At the PBEsol0 level, Te substituting for S in β-GaS (space group P63/mmc) (1 in 16) shows a calculated widest gap near the Fermi level of 2.867 eV and a calculated gap between filled and empty levels of 2.867 eV. In the lab, undoped GaS (P63/mmc) shows a band gap of 2.5 eV.
According to PBEsol, Cr substituting for Fe in MgFe2Pd9 (space group P4/mmm) (1 in 8) has a density of states within about 0.4 eV of the Fermi level of 0.889 states/eV per atom, a spin polarisation near the Fermi level of -12.32 %, a net spin moment of the cell of 32.65 μB and a largest spin moment on one atom of 3.307 μB.